Computed values

1. orthorhombic Ca4Cu2AlSi3 (space group Amm2): the learned potential PET-MAD, at its own relaxed structure and not DFT's volume after relaxation with a machine learning potential 22.39 A^3/atom, ML-potential energy of formation for structures optimised with the same potential -0.450 eV per atom, ML-potential decomposition energy (negative if stable, all structures relaxed with the same potential) 43 meV/atom
2. AcMg2Pd2 (space group I4/mmm): the learned potential PET-MAD, at its own relaxed structure and not DFT's volume after relaxation with a machine learning potential 22.58 A^3/atom, ML-potential energy of formation for structures optimised with the same potential -0.661 eV per atom, ML-potential decomposition energy (negative if stable, all structures relaxed with the same potential) 18 meV/atom
3. trigonal Hg2ScO2 (space group P-3m1): the learned potential PET-MAD, at its own relaxed structure and not DFT's volume after relaxation with a machine learning potential 16.44 A^3/atom, ML-potential energy of formation for structures optimised with the same potential -1.904 eV per atom, ML-potential decomposition energy (negative if stable, all structures relaxed with the same potential) 116 meV/atom
4. rhombohedral CsLiLu2O4 (space group R3m): the learned potential PET-MAD, at its own relaxed structure and not DFT's volume after relaxation with a machine learning potential 15.05 A^3/atom, ML-potential energy of formation for structures optimised with the same potential -2.992 eV per atom, ML-potential decomposition energy (negative if stable, all structures relaxed with the same potential) 54 meV/atom